Simulation summary

At the r²SCAN level, LaCuZnP₂ (P3m1) shows a specific heat capacity at constant volume cV (T = 298 K) of 0.351 kJ/(kg K).
According to r2SCAN+rVV10, K₂PrBr₅ (Pnma) has a specific heat capacity at constant volume cV (T = 298 K) of 0.315 kJ/(kg K).
According to r²SCAN, DyCuS₂ (Pnma) has a specific heat capacity at constant volume cV (T = 298 K) of 0.319 kJ/(kg K).
At the r²SCAN level, Sr₆CaSn(BO₃)₆ (R3̄) shows a specific heat capacity at constant volume cV (T = 298 K) of 0.523 kJ/(kg K).